- TiN (space group Fm-3m), ordered alloy with W on 1 of 8 Ti sites, neutral Ti7WN8 cell of symmetry Fm-3m, in tension along [100], other stresses relaxed: DFT (r2SCAN) d_min(Ti–N) at peak stress (neighbor pairs of the unstrained lattice) 2.05 Å, largest separation of initially neighbouring titanium and nitrogen atoms at the highest stress reached 2.45 Å, d_min(W–N) at peak stress (neighbor pairs of the unstrained lattice) 2.11 Å, largest separation of initially neighbouring tungsten and nitrogen atoms at the highest stress reached 2.37 Å